Crystal  Case  Method  Remark  Result
the gas-phase insertion AlF3 + SiHCl → Al(SiHClF)F2  -  CCSD(T)//ωB97X-D3(BJ)  the same calculation in ωB97M-V missed its lab check on activation energies  enthalpy of the singlet transition state relative to the separated reactants at 298 K -66.5 kJ mol⁻¹
homogeneous gas-phase protolytic reaction between WBr₅ and HCOOH producing W(HCOO)Br₄ and HBr  -  PW6B95-D3(BJ)//ωB97X-D3(BJ)  the same calculation in ωB97M-V missed its lab check on activation energies; strong spin-orbit coupling is left out  298 K activation enthalpy for the doublet channel measured from the separated-reactant asymptote 11.2 kJ mol⁻¹
the gas-phase protolysis TaH2Cp2(OH) + H2O → TaHCp2(OH)2 + H2  -  r²SCAN-D4//ωB97X-D3(BJ)  the same calculation in ωB97M-V missed its lab check on activation energies; part of the path wasn't followed, so the barrier may be higher  enthalpy of the singlet transition state relative to the separated reactants at 298 K 66.7 kJ mol⁻¹
ligand-exchange pathway from VCl₄ + SiH₂Cl₂ to VHCl₃ + SiHCl₃ in the gas phase  -  r²SCAN-D4//ωB97X-D3(BJ)  not checked against measurements  298 K activation enthalpy for the doublet channel measured from the separated-reactant asymptote 89.0 kJ mol⁻¹
oxidative addition reaction Rh(CH<sub>2</sub>CHCH<sub>2</sub>)(CO) + CH<sub>3</sub>OH → RhH(CH<sub>2</sub>CHCH<sub>2</sub>)(CH<sub>3</sub>O)(CO) in the gas phase  -  PW6B95-D3(BJ)//ωB97X-D3(BJ)  the same calculation in ωB97M-V missed its lab check on activation energies  enthalpy of the singlet transition state relative to the separated reactants at 298 K 50.2 kJ mol⁻¹
gas-phase abstraction by H from Nb(N(CH<sub>3</sub>)<sub>2</sub>)5, giving Nb(CH<sub>3</sub>NCH<sub>2</sub>)(N(CH<sub>3</sub>)<sub>2</sub>)4 + H<sub>2</sub>  -  ωB97M-V//ωB97X-D3(BJ)  this method missed its lab check on activation energies  298 K activation enthalpy for the doublet channel measured from the separated-reactant asymptote 9.7 kJ mol⁻¹
oxidative addition reaction Pt(CH<sub>3</sub>)<sub>2</sub>(CO) + CH<sub>3</sub>CH<sub>2</sub>I → Pt(C<sub>2</sub>H<sub>5</sub>)(CH<sub>3</sub>)<sub>2</sub>I(CO) in the gas phase  -  PW6B95-D3(BJ)//ωB97X-D3(BJ)  the same calculation in ωB97M-V missed its lab check on activation energies; backside and radical paths weren't searched  enthalpy of the singlet transition state relative to the separated reactants at 298 K 32.6 kJ mol⁻¹
Al(C<sub>2</sub>H<sub>5</sub>)<sub>2</sub>Cl + HCl → Al(C<sub>2</sub>H<sub>5</sub>)Cl<sub>2</sub> + C<sub>2</sub>H<sub>6</sub> (gas-phase protonolysis)  -  ωB97M-V//ωB97X-D3(BJ)  this method missed its lab check on activation energies  enthalpy of the singlet transition state relative to the separated reactants at 298 K 1.8 kJ mol⁻¹
the gas-phase protolysis HfI4 + HN(CH3)2 → Hf(N(CH3)2)I3 + HI  -  PW6B95-D3(BJ)//ωB97X-D3(BJ)  the same calculation in ωB97M-V missed its lab check on activation energies  enthalpy of the singlet transition state relative to the separated reactants at 298 K 48.1 kJ mol⁻¹
gas-phase Al(CH<sub>3</sub>CH(CH<sub>3</sub>)O)(CH<sub>3</sub>)<sub>2</sub> + CH<sub>3</sub>CH<sub>2</sub>OH → Al(CH<sub>3</sub>CH<sub>2</sub>O)(CH<sub>3</sub>)<sub>2</sub> + CH<sub>3</sub>CH(CH<sub>3</sub>)OH  -  PW6B95-D3(BJ)//ωB97X-D3(BJ)  the same calculation in ωB97M-V missed its lab check on activation energies; the saddle lies below the separated products  enthalpy of the singlet transition state relative to the separated reactants at 298 K -63.4 kJ mol⁻¹
the gas-phase ligand exchange RuOF4 + SiH2I2 → RuOF3I + SiH2FI  -  ωB97M-V//ωB97X-D3(BJ)  not checked against measurements  enthalpy of the singlet transition state relative to the separated reactants at 298 K 22.7 kJ mol⁻¹
GeH<sub>4</sub> + (CH<sub>3</sub>)<sub>3</sub>CNH<sub>2</sub> → GeH<sub>3</sub>NHC(CH<sub>3</sub>)<sub>3</sub> + H<sub>2</sub> (gas-phase protonolysis)  -  r²SCAN-D4//ωB97X-D3(BJ)  the same calculation in ωB97M-V missed its lab check on activation energies  enthalpy of the singlet transition state relative to the separated reactants at 298 K 179.9 kJ mol⁻¹
gas-phase ligand-exchange reaction SnH<sub>3</sub>(CH<sub>3</sub>) + BH<sub>3</sub> → SnH<sub>4</sub> + BH<sub>2</sub>CH<sub>3</sub>  -  PW6B95-D3(BJ)//ωB97X-D3(BJ)  not checked against measurements  enthalpy of the singlet transition state relative to the separated reactants at 298 K 28.5 kJ mol⁻¹
the gas-phase oxidative addition Pt(PF3)3 + CH4 → PtH(CH3)(PF3)3  -  ωB97M-V//ωB97X-D3(BJ)  this method missed its lab check on activation energies  enthalpy of the singlet transition state relative to the separated reactants at 298 K 126.0 kJ mol⁻¹
ligand-exchange pathway from Ti(CH₃)Cl₃ + AlCl₃ to TiCl₄ + Al(CH₃)Cl₂ in the gas phase  -  PW6B95-D3(BJ)//ωB97X-D3(BJ)  not checked against measurements  enthalpy of the singlet transition state relative to the separated reactants at 298 K -7.9 kJ mol⁻¹
gas-phase oxidative addition Cu(acac) + N2H4 → Cu(acac)(NH2)2  acac: acetylacetonate  PW6B95-D3(BJ)//ωB97X-D3(BJ)  the same calculation in ωB97M-V missed its lab check on activation energies; spin-contaminated  enthalpy of the singlet transition state relative to the separated reactants at 298 K 37.3 kJ mol⁻¹